Simulation summary

Within DFT (PBEsol), a Pb_Al center (site 2 of 2) in InGaAl2O6 (R3, No. 146) (1 out of 8) is found to have an energy of substitution of 6.9 eV.
Within PET-MAD-S 1.6 (machine-learned potential), a Bi_Te center (site 3 of 5) in Ge2InSbTe5 (P3m1, No. 156) (1 out of 20) (remark: doubtful: it includes the strain energy of another functional's geometry) is found to have an energy of substitution of 0.9 eV.
Within SevenNet-0 (machine-learned potential), C substituting for B in AlB2-type ZrB2 (P6/mmm) (1 in 16) is found to have an energy of substitution of 1.6 eV.
Within PBE+D3(BJ), a Br_S center (site 3 of 3) in W2S3Te (P3m1, No. 156) (1 out of 12) is found to have an energy of substitution of 1.8 eV.
A Ni_Ir center in iridium monosilicide (IrSi) (P2_13, No. 198) (1 out of 16) was studied in TPSS (remark: doubtful: it includes the strain energy of another functional's geometry), where its energy of substitution equals 0.2 eV.
A Sb_Sn center in Sn3Ge3N8 (P-6, No. 174) (1 out of 6) was studied in MACE-MPA-0 (machine-learned potential), where its energy of substitution equals 1.1 eV.
Within SevenNet-0 (machine-learned potential), a Si_Al center (4-fold site) in RuCuAl4 (R-3m, No. 166) (1 out of 16) is found to have an energy of substitution of 0.2 eV.
A B_Si center (site 1 of 3) in Ge5Si3 (R3m, No. 160) (1 out of 12) was studied in DFT (PBEsol) (remark: doubtful), where its energy of substitution equals 0.9 eV.
A Si_Ga center (site 1 of 4) in InGa2N3 (P3m1, No. 156) (1 out of 12) was studied in DFT (PBEsol), where its energy of substitution equals -0.4 eV.
A Ga_Al center (site 1 of 4) in InAl2N3 (P3m1, No. 156) (1 out of 12) was studied in SevenNet-l3i5 (machine-learned potential), where its energy of substitution equals 1.7 eV.
Within r2SCAN+rVV10, a Sb_Mo center in TaMoS2Se2 (P-6m2, No. 187) (-3% biaxial strain in the (0001) plane (indexed on the ordered cell), 1 in 4) (remark: doubtful: it includes the strain energy of another functional's geometry) is found to have an energy of substitution of 6.0 eV.
Within DFT (PBE), a Cd_Bi center (3-fold site) in Bi2InGaO6 (R3, No. 146) (1 out of 6) is found to have an energy of substitution of 0.5 eV.